Computed values

Formula & Space group & Method & Result \\
\hline
BaAu2SiSe3S & P1 & r²SCAN and r²SCAN+rVV10 & max. EO coefficient r$_{ij}$ 6.92 pm/V; max. electro-optic FOM (n³r) 111 pm/V; max. EO figure of merit n³r/ε$_{r}$ (ε$_{r}$ parallel to the field) 7.97 pm/V \\
bismuth chromium oxide Bi$_{2}$CrO$_{6}$ & Aea2, No. 41 & r2SCAN meta-GGA & max. EO coefficient r$_{ij}$ 19.1 pm/V; max. electro-optic FOM (n³r) 295 pm/V; max. EO figure of merit n³r/ε$_{r}$ (ε$_{r}$ parallel to the field) 3.49 pm/V \\
orthorhombic Sr₂ScAlS₅ & Cmc2₁ & r2SCAN meta-GGA & max. EO coefficient r$_{ij}$ 1.39 pm/V; max. electro-optic FOM (n³r) 15.5 pm/V; max. EO figure of merit n³r/ε$_{r}$ (ε$_{r}$ parallel to the field) 1.21 pm/V \\
Na$_{3}$La$_{2}$B$_{3}$O$_{9}$ & Amm2, No. 38 & r2SCAN meta-GGA & max. EO coefficient r$_{ij}$ 2.53 pm/V; max. electro-optic FOM (n³r) 13.1 pm/V; max. EO figure of merit n³r/ε$_{r}$ (ε$_{r}$ parallel to the field) 1.04 pm/V \\
lutetium yttrium oxide Lu$_{5}$Y$_{3}$O$_{12}$ & I2$_{1}$2$_{1}$2$_{1}$, No. 24 & r2SCAN meta-GGA & max. EO coefficient r$_{ij}$ 0.14 pm/V; max. electro-optic FOM (n³r) 1.08 pm/V; max. EO figure of merit n³r/ε$_{r}$ (ε$_{r}$ parallel to the field) 0.08 pm/V \\
In$_{2}$Te$_{3}$ (indium sesquitelluride) & Cc, No. 9 & r²SCAN and r²SCAN+rVV10 & max. EO coefficient r$_{ij}$ 21.5 pm/V; max. electro-optic FOM (n³r) 599 pm/V; max. EO figure of merit n³r/ε$_{r}$ (ε$_{r}$ parallel to the field) 38.5 pm/V \\
Ga$_{2}$Ba$_{2}$SiO$_{7}$ & P2$_{1}$, No. 4 & r2SCAN meta-GGA & max. EO coefficient r$_{ij}$ 0.55 pm/V; max. electro-optic FOM (n³r) 2.99 pm/V; max. EO figure of merit n³r/ε$_{r}$ (ε$_{r}$ parallel to the field) 0.33 pm/V \\
TaCu$_{3}$TeS$_{3}$ & R3m, No. 160 & r2SCAN meta-GGA & max. EO coefficient r$_{ij}$ 1.18 pm/V; max. electro-optic FOM (n³r) 20.2 pm/V; max. EO figure of merit n³r/ε$_{r}$ (ε$_{r}$ parallel to the field) 2.94 pm/V \\
Ba2Sc2O5 & Ima2 & r2SCAN meta-GGA & max. EO coefficient r$_{ij}$ 2.73 pm/V; max. electro-optic FOM (n³r) 21.6 pm/V; max. EO figure of merit n³r/ε$_{r}$ (ε$_{r}$ parallel to the field) 1.05 pm/V \\
ordered Cd$_{0.875}$Zn$_{0.125}$Te & F$\bar{4}$3m, No. 216 & r²SCAN and r²SCAN+rVV10 & max. EO coefficient r$_{ij}$ 6.12 pm/V; max. electro-optic FOM (n³r) 127 pm/V; max. EO figure of merit n³r/ε$_{r}$ (ε$_{r}$ parallel to the field) 12.1 pm/V; optical index n 2.749 \\
lutetium copper sulfide LuCuS$_{2}$ & P3m1, No. 156 & r2SCAN meta-GGA & max. EO coefficient r$_{ij}$ 3.21 pm/V; max. electro-optic FOM (n³r) 66.1 pm/V; max. EO figure of merit n³r/ε$_{r}$ (ε$_{r}$ parallel to the field) 6.54 pm/V \\
K$_{2}$CaZr(C$_{2}$O$_{4}$)$_{4}$·8H$_{2}$O & I$\bar{4}$, No. 82 & r²SCAN and r²SCAN+rVV10 & max. EO coefficient r$_{ij}$ 0.65 pm/V; max. electro-optic FOM (n³r) 2.41 pm/V; max. EO figure of merit n³r/ε$_{r}$ (ε$_{r}$ parallel to the field) 0.48 pm/V \\
KAl$_{2}$(PO$_{4}$)$_{2}$(OH)·4H$_{2}$O & Pba2, No. 32 & r²SCAN and r²SCAN+rVV10 & max. EO coefficient r$_{ij}$ 2.78 pm/V; max. electro-optic FOM (n³r) 10.5 pm/V; max. EO figure of merit n³r/ε$_{r}$ (ε$_{r}$ parallel to the field) 1.49 pm/V \\
ZnSnP$_{2}$ (zinc tin diphosphide) & P$\bar{4}$m2, No. 115 & r2SCAN meta-GGA & max. EO coefficient r$_{ij}$ 2.90 pm/V; max. electro-optic FOM (n³r) 101 pm/V; max. EO figure of merit n³r/ε$_{r}$ (ε$_{r}$ parallel to the field) 7.82 pm/V \\
ordered Hg$_{0.25}$Zn$_{0.75}$Te & Pmn2$_{1}$, No. 31 & r²SCAN and r²SCAN+rVV10 & max. EO coefficient r$_{ij}$ 6.76 pm/V; max. electro-optic FOM (n³r) 173 pm/V; max. EO figure of merit n³r/ε$_{r}$ (ε$_{r}$ parallel to the field) 14.0 pm/V \\
kesterite AZTS & - & r2SCAN meta-GGA & max. EO coefficient r$_{ij}$ 4.79 pm/V; max. electro-optic FOM (n³r) 84.2 pm/V; max. EO figure of merit n³r/ε$_{r}$ (ε$_{r}$ parallel to the field) 8.76 pm/V \\
RhPS & Pca2$_{1}$, No. 29 & r2SCAN meta-GGA & max. EO coefficient r$_{ij}$ 0.82 pm/V; max. electro-optic FOM (n³r) 48.9 pm/V; max. EO figure of merit n³r/ε$_{r}$ (ε$_{r}$ parallel to the field) 2.64 pm/V \\
Zn2TiON2 & Cmc21 & r2SCAN meta-GGA & max. EO coefficient r$_{ij}$ 4.35 pm/V; max. electro-optic FOM (n³r) 54.1 pm/V; max. EO figure of merit n³r/ε$_{r}$ (ε$_{r}$ parallel to the field) 4.82 pm/V \\
chalcopyrite copper thiogallate & - & r2SCAN meta-GGA & max. EO coefficient r$_{ij}$ 2.14 pm/V; max. electro-optic FOM (n³r) 43.4 pm/V; max. EO figure of merit n³r/ε$_{r}$ (ε$_{r}$ parallel to the field) 4.47 pm/V \\
TaCu$_{3}$Se$_{2}$S$_{2}$ & Cmm2, No. 35 & r2SCAN meta-GGA & max. EO coefficient r$_{ij}$ 0.88 pm/V; max. electro-optic FOM (n³r) 13.8 pm/V; max. EO figure of merit n³r/ε$_{r}$ (ε$_{r}$ parallel to the field) 2.12 pm/V \\
Ag3Cu3P2S8 & P1 & r2SCAN meta-GGA & max. EO coefficient r$_{ij}$ 2.41 pm/V; max. electro-optic FOM (n³r) 52.1 pm/V; max. EO figure of merit n³r/ε$_{r}$ (ε$_{r}$ parallel to the field) 5.51 pm/V \\
MgIn2GeN4 & I-42m & r2SCAN meta-GGA & max. EO coefficient r$_{ij}$ 1.20 pm/V; max. electro-optic FOM (n³r) 17.7 pm/V; max. EO figure of merit n³r/ε$_{r}$ (ε$_{r}$ parallel to the field) 1.62 pm/V \\
Hf3GeO8 & I-42m & r2SCAN meta-GGA & max. EO coefficient r$_{ij}$ 1.61 pm/V; max. electro-optic FOM (n³r) 15.3 pm/V; max. EO figure of merit n³r/ε$_{r}$ (ε$_{r}$ parallel to the field) 0.74 pm/V \\
NbCu$_{3}$Te$_{3}$Se & R3m, No. 160 & r²SCAN and r²SCAN+rVV10 & max. EO coefficient r$_{ij}$ 1.66 pm/V; max. electro-optic FOM (n³r) 45.1 pm/V; max. EO figure of merit n³r/ε$_{r}$ (ε$_{r}$ parallel to the field) 4.82 pm/V \\